Within LAK on r²SCAN geometries, an H atom (neighbours Ga at 1.55 Å (which has 3 O); nearest O at 2.70 and 2.71 Å) at an O vacancy holding one H (charge -1; as H on metal; the missing O was bonded to 3 In and 1 Ga; nearest metals Ga at 2.3 Å, In at 2.3 Å, In at 2.4 Å, In at 2.5 Å and Zn at 3.1 Å) in amorphous InGaZnO_x (In/Ga/Zn molar ratio 1/2/1) (remark: such values missed their lab check, which had only other elements; a learned potential made the glass; it may ionize in a larger cell; metals trap two of the electrons, and in HSE06 such forms are almost never as stable as charge +1; includes a lasting rearrangement of the glass) is found to have a quadrupolar coupling C_Q(²H) of 0.085 MHz and an asymmetry η_Q of the quadrupole coupling tensor of 0.06.

Within HSE06 on r²SCAN geometries, an H atom (neighbours In at 1.92 Å (which has 5 O), In at 2.02 Å (5 O), In at 2.34 Å (5 O); nearest O at 2.64 and 2.82 Å) at an O vacancy holding one H (charge +1; as H on metal; the missing O was bonded to 3 In; nearest metals In at 2.0 Å, In at 2.0 Å, In at 2.2 Å, Ga at 3.5 Å and Zn at 3.7 Å) in amorphous In-Ga-Zn oxide (In:Ga:Zn = 3:1:2) (remark: such values missed their lab check, which had only other elements; a learned potential made the glass) is found to have a quadrupolar coupling C_Q(²H) of 0.045 MHz and an asymmetry η_Q of the quadrupole coupling tensor of 0.58.

An H atom (of a hydroxyl; nearest O at 1.000 and 1.69 Å; its O has Ga at 1.93 Å (which has 4 O), In at 2.13 Å (5 O)) at interstitial H (charge -1; as a hydroxyl; nearest metals Ga at 2.4 Å, In at 2.5 Å, Zn at 2.7 Å, In at 2.9 Å and In at 3.0 Å) in a-InGaZnO₄ (low density, 4.75 g/cc) was studied in LAK on r²SCAN geometries (remark: such values missed their lab check, which had only other elements; a learned potential made the glass; metals trap two of the electrons, and in HSE06 such forms are almost never as stable as charge +1), where its quadrupolar coupling C_Q(²H) equals 0.193 MHz and its asymmetry η_Q of the quadrupole coupling tensor equals 0.06.

An H atom (neighbours Zn at 1.67 Å (which has 3 O), In at 1.96 Å (5 O); nearest O at 2.43 and 2.52 Å) at interstitial H (charge -1; as H on metal; nearest metals Zn at 1.7 Å, In at 2.0 Å, Ga at 2.7 Å, In at 3.2 Å and In at 3.3 Å) in amorphous InGaZnO_x (In/Ga/Zn molar ratio 2/1/1) was studied in r²SCAN (remark: such values missed their lab check, which had only other elements; a learned potential made the glass; usually not the lowest form at this charge), where its quadrupolar coupling C_Q(²H) equals 0.041 MHz and its asymmetry η_Q of the quadrupole coupling tensor equals 0.68.